Calculated properties

compound; symmetry; method; remark; energy of mixing from PbZn3S2Se2 and PbZn3Te2Se2 in the Cmm2 structure [meV/atom]
monoclinic PbZn3TeSSe2; Cm; PET-OMat-S (machine-learned potential); doubtful: the cell and its end members may not have kept one structure; -4.653